With TASK, we obtain for interstitial H near the interfaces of HfO$_2$ over SiO$_2$ on Si(110) (3.4 Å into the Si from interface 1, the upper (110) face of Si against SiO2, bonded to 2 Si at charge +1, bonded to 1 Si at charge -1) (remark: one site in one model; its depth differs with its charge; the same calculation in HSE06 missed its lab check) an effective U for charge state 0 of 0.07 eV. With DFT-r2SCAN, we obtain for a missing oxygen atom near the interface of o-HfO$_2$(100) on a-SiO$_2$ (3.0 Å into the amorphous SiO2 from interface 1, at a site bonded to 2 Si) (remark: one site in one model; the same calculation in HSE06 missed its lab check) an effective U for charge state +1 of -0.70 eV. Calculations on interstitial H near the interface of orthorhombic Hf0.5Zr0.5O2(100) on amorphous SiO2 (1.8 Å into the amorphous SiO2 from interface 1, bonded to 1 O at charge +1, bonded to 1 Si at charge -1) with DFT-HSE06 (remark: one site in one model; the H stays a proton, with its electrons on the stack's own atoms; this method missed its lab check) yield an effective U for charge state 0 of -2.71 eV. With DFT-HSE06, we obtain for an O vacancy near the interface of nitrided SiO2 on 4H-SiC(11-20) (3.4 Å into the amorphous SiO2 from interface 1, at a site bonded to 2 Si) (remark: one site in one model; this method missed its lab check) an effective U for charge state +1 of -1.10 eV. Calculations on interstitial H near the interface of amorphous Y2O3 on amorphous SiO2 (3.7 Å into the amorphous Y2O3 from interface 1, bonded to 1 O at charge +1, bonded to 3 Y at charge -1) with DFT-HSE06 (remark: one site in one model; includes a wider rearrangement of the stack; the H stays a proton, with its electrons on the stack's own atoms; its depth differs with its charge; this method missed its lab check) yield an effective U for charge state 0 of -2.87 eV. Calculations on HfO$_2$/GaAs(110) interface with a nearby oxygen vacancy (0.8 Å into the amorphous HfO2 from interface 1, the upper (110) face of GaAs against HfO2, at a site bonded to 1 Ga + 2 Hf) with TASK (remark: one site in one model; not converged with the cell's size; the same calculation in HSE06 missed its lab check) yield an effective U for charge state 0 of 1.47 eV and an effective U for charge state -1 of 0.06 eV. Calculations on interstitial H near the interface of Al2O3 on cation-terminated In0.5Ga0.5As(001) (4.4 Å into the amorphous Al2O3 from interface 1, the upper cation-terminated (001) face of In0.5Ga0.5As against Al2O3, bonded to 1 O at charge +1, bonded to 1 Al at charge -1) with DFT-r2SCAN (remark: one site in one model; not converged with the cell's size; its depth differs with its charge; the same calculation in HSE06 missed its lab check) yield an effective U for charge state 0 of -4.29 eV. Calculations on hydrogen at an interstitial site near the junction of monoclinic-phase ZrO$_2$(001) and amorphous SiO$_2$ (1.5 Å into the amorphous SiO2 from interface 1, bonded to 1 O at charge +1, bonded to 1 Si at charge -1) with DFT-r2SCAN (remark: one site in one model; includes a wider rearrangement of the stack; the H stays a proton, with its electrons on the stack's own atoms; not converged with the cell's size; its depth differs with its charge; the same calculation in HSE06 missed its lab check) yield an effective U for charge state 0 of -1.81 eV. With TASK, we obtain for an interstitial O atom near the interface of HfO$_2$ with GaN(0001) (3.3 Å into the GaN from interface 1, the Ga face, (0001), of GaN against HfO2, bonded to 4 Ga at charge +2, bonded to 2 Ga + 1 N at charge 0) (remark: one site in one model; includes a wider rearrangement of the stack; the defect moves or rebonds away from this site; the same calculation in HSE06 missed its lab check) an effective U for charge state +1 of -0.09 eV. Calculations on near-interface In_Si in a-SiO$_2$/a-InGaZnO$_4$ (model 2) (0.3 Å into the amorphous SiO2 from interface 1, at a site bonded to 4 O) with HISS (remark: one site in one model; includes a wider rearrangement of the stack; involves a charge at which the stack's own anions bond to each other; not converged with the cell's size; the same calculation in HSE06 missed its lab check) yield an effective U for charge state 0 of 0.26 eV. Calculations on Zn_Al point defect close to the interface of amorphous Al$_2$O$_3$ on amorphous InGa$_3$Zn$_2$O$_8$ (0.7 Å into the amorphous Al2O3 from interface 1, at a site bonded to 6 O) with DFT-HSE06 (remark: one site in one model; involves a charge at which the stack's own anions bond to each other; not converged with the cell's size; this method missed its lab check) yield an effective U for charge state 0 of 0.23 eV. With DFT-HSE06, we obtain for interstitial H near the interface of SiO2 on relaxed Si0.25Ge0.75(001) (1.8 Å into the Si0.25Ge0.75 from interface 2, bonded to 1 Ge + 1 Si at charge +1, bonded to 1 Si at charge -1) (remark: one site in one model; this method missed its lab check) an effective U for charge state 0 of -0.14 eV. Calculations on an O vacancy near the interface of an amorphous HfO$_2$ layer on a WSe$_2$ monolayer (3.2 Å into the amorphous HfO2 from interface 1, at a site bonded to 3 Hf) with r²SCAN+rVV10 (remark: one site in one model; a nearby site is lower; a lower state of another sort isn't counted; the defect moves or rebonds away from this site; a lower structure may be missing; the same calculation in HSE06 missed its lab check) yield an effective U for charge state +1 of 0.31 eV. Calculations on V_Si near the Si$_2$N$_2$O/Si(001) interface (2.1 Å into the Si from interface 2, at a site bonded to 4 Si) with DFT-r2SCAN (remark: one site in one model; the same calculation in HSE06 missed its lab check) yield an effective U for charge state +1 of 0.28 eV, an effective U for charge state 0 of 0.93 eV and an effective U for charge state -1 of 0.55 eV. With DFT-HSE06, we obtain for V_Al near the Si$_3$N$_4$/Al$_{0.25}$Ga$_{0.75}$N interface on the polar faces of Al$_{0.25}$Ga$_{0.75}$N (5.8 Å into the Al0.25Ga0.75N from interface 1, the metal face, (0001), of Al0.25Ga0.75N against Si3N4, at a site bonded to 4 N) (remark: one site in one model; the defect moves or rebonds away from this site; a broken-symmetry spin state; this method missed its lab check) an effective U for charge state +2 of -0.45 eV and an effective U for charge state +1 of 0.04 eV. Calculations on Al$_2$O$_3$/Al$_{0.25}$Ga$_{0.75}$N(0001) interface with a nearby aluminum vacancy (4.1 Å into the Al0.25Ga0.75N from interface 2, the N face, (000-1), of Al0.25Ga0.75N against Al2O3, at a site bonded to 4 N) with DFT-r2SCAN (remark: one site in one model; the defect moves or rebonds away from this site; not converged with the cell's size; the same calculation in HSE06 missed its lab check) yield an effective U for charge state +3 of 0.77 eV. With DFT-HSE06, we obtain for a vacancy on the Ga site near the interface of Al$_2$SiO$_5$ and GaN (0001) (6.1 Å into the GaN from interface 1, the Ga face, (0001), of GaN against Al2SiO5, at a site bonded to 4 N) (remark: one site in one model; the defect moves or rebonds away from this site; not converged with the cell's size; this method missed its lab check) an effective U for charge state +3 of 0.96 eV. With TASK, we obtain for a Ge vacancy near the interface of coherently strained Si$_{0.5}$Ge$_{0.5}$ on a Si(001) substrate (7.7 Å into the Si0.5Ge0.5 from interface 1, at a site bonded to 3 Ge + 1 Si) (remark: one site in one model; a nearby site is lower; a lower state of another sort isn't counted; the defect moves or rebonds away from this site; the same calculation in HSE06 missed its lab check) an effective U for charge state -1 of 0.11 eV. With HISS, we obtain for an N-Si2Ga dangling bond near the polar GaN/Si$_3$N$_4$ interfaces (1.3 Å into the amorphous Si3N4 from interface 1, the Ga face, (0001), of GaN against Si3N4) (remark: one site in one model; the carrier is trapped on other atoms nearby; involves a charge at which the stack's own anions bond to each other; the same calculation in HSE06 missed its lab check) an effective U for charge state 0 of 0.30 eV. With DFT-r2SCAN, we obtain for a Si vacancy near the interface of Al2O3 on 4H-SiC(0001) (3.3 Å into the 4H-SiC from interface 1, the Si face, (0001), of 4H-SiC against Al2O3, at a site bonded to 4 C) (remark: one site in one model; the defect moves or rebonds away from this site; the same calculation in HSE06 missed its lab check) an effective U for charge state +1 of 0.72 eV, an effective U for charge state 0 of -0.49 eV and an effective U for charge state -1 of 0.64 eV. With DFT-HSE06, we obtain for Sn on Si's site near the interface of Si4O5N2 on Si(001) (1.2 Å into the amorphous Si4O5N2 from interface 2, at a site bonded to 1 N + 3 O) (remark: one site in one model; includes a wider rearrangement of the stack; this method missed its lab check) an effective U for charge state -1 of -2.35 eV. Calculations on N on O's site in amorphous In-Ga oxide (In:Ga = 1:5) (mean over sites) with DFT-HSE06 (remark: a learned potential made the glass; not checked against measurements, and a related check on crystals missed; a single hole may be bound too weakly) yield an effective two-electron correlation energy (U_eff) of 0.15 eV. With TASK, we obtain for an O vacancy near the interface of amorphous Al2O3 on bixbyite In2O3(001) (2.5 Å into the bixbyite In2O3 from interface 2, at a site bonded to 4 In) (remark: one site in one model; the same calculation in HSE06 missed its lab check) an effective U for charge state +1 of 0.08 eV. Calculations on near-interfacial O_i defect in an a-HfO$_2$/a-Al$_2$O$_3$ stack (5.8 Å into the amorphous HfO2 from interface 1, bonded to 3 Hf + 1 O at charge +2, bonded to 4 Hf at charge -2) with DFT-HSE06 (remark: one site in one model; includes a wider rearrangement of the stack; the defect moves or rebonds away from this site; not converged with the cell's size; its depth differs with its charge; this method missed its lab check) yield an effective U for charge state 0 of 0.88 eV and an effective U for charge state -1 of -0.83 eV. With DFT-r2SCAN, we obtain for an interstitial O2 molecule in amorphous InGaZnO4 of low density (4.75 g/cm³) (mean over sites beside voids) (remark: a learned potential made the glass; not checked against measurements, and a related check on crystals missed) an effective two-electron correlation energy (U_eff) of 0.47 eV. With TASK, we obtain for In substituting for As near the interface between HfO$_2$ and In-terminated InAs(001) (1.1 Å into the InAs from interface 2, the lower cation-terminated (001) face of InAs against HfO2, at a site bonded to 4 In) (remark: one site in one model; includes a wider rearrangement of the stack; not converged with the cell's size; its depth differs with its charge; the same calculation in HSE06 missed its lab check) an effective U for charge state +2 of 0.48 eV and an effective U for charge state +1 of -0.30 eV. Calculations on the oxygen vacancy (V_O) close to the interface of indium-terminated InP(001) with Al$_2$O$_3$ (4.6 Å into the amorphous Al2O3 from interface 1, the upper cation-terminated (001) face of InP against Al2O3, at a site bonded to 3 Al) with TASK (remark: one site in one model; a charge may be bound only by the small cell; a lower structure may be missing; the same calculation in HSE06 missed its lab check) yield an effective U for charge state +1 of -0.37 eV. With TASK, we obtain for In_Hf point defect close to the interface of amorphous HfO$_2$ on amorphous InGa$_3$Zn$_2$O$_8$ (5.7 Å into the amorphous HfO2 from interface 1, at a site bonded to 7 O) (remark: one site in one model; involves a charge at which the stack's own anions bond to each other; the same calculation in HSE06 missed its lab check) an effective U for charge state 0 of -0.41 eV. With TASK, we obtain for V_Ge near the Al$_2$O$_3$/Ge(001) interface (7.6 Å into the Ge from interface 1, the upper (001) face of Ge against Al2O3, at a site bonded to 4 Ge) (remark: one site in one model; includes a wider rearrangement of the stack; a nearby site is lower; a lower state of another sort isn't counted; not converged with the cell's size; the same calculation in HSE06 missed its lab check) an effective U for charge state -3 of 0.32 eV. Calculations on near-interface N_O in the SiO$_2$/Si$_3$N$_4$ system (0.3 Å into the amorphous SiO2 from interface 2, at a site bonded to 2 Si) with DFT-HSE06 (remark: one site in one model; this method missed its lab check) yield an effective U for charge state 0 of 1.57 eV. With DFT-HSE06, we obtain for an O vacancy near the interface of HfO2 on Ge(001) (0.4 Å into the amorphous HfO2 from interface 1, the upper (001) face of Ge against HfO2, at a site bonded to 2 Ge + 1 Hf) (remark: one site in one model; includes a wider rearrangement of the stack; the carrier is trapped on other atoms nearby; this method missed its lab check) an effective U for charge state 0 of 1.24 eV. Calculations on near-interfacial H_i defect in an a-Al$_2$O$_3$/a-Si$_3$N$_4$ stack (4.6 Å into the amorphous Al2O3 from interface 1, bonded to 1 O at charge +1, bonded to 1 Al at charge -1) with TASK (remark: one site in one model; the H stays a proton, with its electrons on the stack's own atoms; its depth differs with its charge; the same calculation in HSE06 missed its lab check) yield an effective U for charge state 0 of -3.30 eV.